Computed values

Task: estimate the DFT-PBEsol result for Li2 Nb1 O6 V1 [Amm2].
Answer: V/N 13.0 Å^3/atom

Q: What does DFT-PBE give for In3 P1 Sb2 [I4/mmm] (+0.8% uniaxial strain along [100])?
A: The V/N is 26.6 Å^3/atom.

Q: What does optB88-vdW give for O5 Se2 Y2 Zr2 [I4/mmm] (at 4 GPa)?
A: The V/N is 17.1 Å^3/atom.

Task: estimate the SevenNet-0 (machine-learned potential) result for V2RuCoSi2 [R-3m] (-1.5% biaxial strain in the (0001) plane).
Answer: V/N 14.4 Å^3/atom